PBEsol on rescaled r2SCAN geometries gives a free-standing (110) nanofilm (thickness 4.91 nm) of Mo [Im-3m] (22-layer slab) (remark: not checked against measurements) an energy per atom relative to the bulk crystal at 0 K of 0.124 eV/atom and a surface excess energy based on nominal area at 0 K of 3.15 J m⁻².

RPBE on rescaled r2SCAN geometries predicts that a free-standing (10-10) nanofilm (thickness 1.17 nm) of intermetallic Pt$_{2}$Al$_{3}$ [P-3m1] (10 atomic layers, symmetric Al termination) (remark: not checked against measurements) has an energy ΔE above the bulk crystal at T = 0 K with Al metal as the reservoir for atoms in excess of stoichiometry of 0.200 eV/atom and a 0 K surface excess energy per nominal area with a metallic Al reservoir for off-stoichiometric atoms of 1.14 J m⁻².

r2SCAN predicts that a freestanding [100]-oriented nanowire, 1.06 nm in diameter, of intermetallic Os$_{2}$Al$_{3}$ [I4/mmm] (20 atoms/cell, cell formula Al$_{12}$Os$_{8}$) (remark: not checked against measurements; magnetic here, unlike the bulk, perhaps spuriously) has an energy per atom relative to the bulk crystal at 0 K of 0.861 eV/atom and a surface excess energy based on nominal area at 0 K of 2.67 J m⁻².

PBEsol on rescaled r2SCAN geometries gives a free-standing (001) nanofilm (thickness 3.21 nm) of intermetallic Al$_{3}$Ti [I4/mmm] (Al3Ti-type (D022), 15 atomic planes, Al-terminated top and bottom) (remark: not checked against measurements) an energy ΔE above the bulk crystal at T = 0 K with Al metal as the reservoir for atoms in excess of stoichiometry of 0.083 eV/atom and a 0 K surface excess energy per nominal area with a metallic Al reservoir for off-stoichiometric atoms of 1.36 J m⁻².

RPBE on rescaled r2SCAN geometries predicts that a free-standing 0.65 nm diameter [110] nanowire of Pt2Si [I4/mmm] (12 atoms per repeat, as Pt8Si4) (remark: not checked against measurements; partly reconstructed from the ideal cut) has an energy per atom relative to the bulk crystal at 0 K of 0.816 eV/atom and a surface excess energy based on nominal area at 0 K of 1.34 J m⁻².

r2SCAN on rescaled PBEsol geometries gives a freestanding [100]-oriented nanowire, 2.11 nm in diameter, of intermetallic CoAl [Pm-3m] (88 atoms/cell, cell formula Al$_{44}$Co$_{44}$) (remark: not checked against measurements) an energy per atom relative to the bulk crystal at 0 K of 0.343 eV/atom and a surface excess energy based on nominal area at 0 K of 2.59 J m⁻².

RPBE on rescaled r2SCAN geometries predicts that a free-standing 1.79 nm thick (100) film of TaC [Fm-3m] (8 atomic layers) (remark: not checked against measurements) has an energy per atom relative to the bulk crystal at 0 K of 0.106 eV/atom and a surface excess energy based on nominal area at 0 K of 1.34 J m⁻².

PBEsol on rescaled r2SCAN geometries predicts that a freestanding [110]-oriented nanowire, 1.05 nm in diameter, of hafnium nitride (HfN) [Fm-3m] (24 atoms/cell, cell formula Hf$_{12}$N$_{12}$) (remark: not checked against measurements) has an energy per atom relative to the bulk crystal at 0 K of 0.742 eV/atom and a surface excess energy based on nominal area at 0 K of 2.74 J m⁻².